(V_O + 2H) defect near the interface of orthorhombic Hf₀.₅Zr₀.₅O₂(100) on an amorphous SiO₂ layer, at a depth of 0.6 Å in amorphous SiO₂ from interface 1
functional: HISS
remark: one site in one model; a metastable level in HSE06; the same calculation in HSE06 missed its lab check
ε(+2/+1) − E_VBM (orthorhombic Hf₀.₅Zr₀.₅O₂): 5.44 eV
ε(+1/0) − E_VBM (orthorhombic Hf₀.₅Zr₀.₅O₂): 3.83 eV